Simulation summary

trigonal ordered Ga0.25In0.75As [P-3m1, trigonal] / WC (remark: doubtful) / D(E) averaged from about 0.2 eV below to about 0.2 eV above EF 0.428 states/eV per atom
hexagonal ZrMoC2 [P6_3/mmc, hexagonal] / PBEsol / D(E) averaged from about 0.2 eV below to about 0.2 eV above EF 0.037 states/eV per atom